Calculated properties

Formula; Space group; Functional; Atomic volume [Å^3/atom]
Sr2AuBi; Fm-3m; r2SCAN meta-GGA; 31.6